DFT results

Ti2Se3 (010) surface (No. 11), t_film = 3.5 Å / r²SCAN / avg. NN distance r_NN: 2.444 angstrom / z_max − z_min of the slab's atomic positions: 2.856 angstrom / separation of the closest pair of atoms: 2.400 angstrom
K5AuCl4 (C2/m), (010) surface, 8.9 Å film / r²SCAN / E_vac − E_VBM: 5.0 eV
AlNiLaMg (110) surface (No. 36), t_film = 7.9 Å / r2SCAN+rVV10 / workfunction: 4.1 eV
AlZn4La5 (No. 123) / GGA-PBEsol / average volume per atom: 25 Å^3/atom